First-principles data

Compound & System & Theory & Remark & Result \\
\hline
low-density non-crystalline InGaZnO$_4$ (mass density 5.53 g/cm³) & Ga atom (bonded to 4 O at 1.80 to 1.88 Å), melt-quench model no. 2, without defects & r2SCAN with semicore states & such values missed their lab check; a learned potential made the glass & quadrupole coupling C_Q of ⁷¹Ga -21.9 MHz \\
OH-terminated α-cristobalite SiO$_2$(101) bearing 4.9 single Si–OH groups per square nanometer & Si atom (in C2H6NSi; bonded to H, N and C, and to O of the surface) of the adsorbed product of the step O-SiH(NMe2)2* → O-SiH(NMeCH2)* + HNMe2 (earlier: SiH(NMe2)3 binds at O-H and loses NMe2 as HNMe2), areal coverage of 0.61 per square nanometer & r2SCAN ΔSCF on r2SCAN+rVV10 geometries & its lab check passed, but had no case like this; the product may have lower forms & core-level Si 2p3/2 binding energy (from the vacuum level of the adsorbate-free surface, calibrated to one measured line) 107.54 eV; core-level Si 2p3/2 binding-energy shift (relative to the substrate's own line) -1.10 eV; initial-state part of the Si 2p3/2 shift (relative to the substrate's own line) -0.86 eV; final-state (screening) part of the Si 2p3/2 shift (relative to the substrate's own line) -0.24 eV \\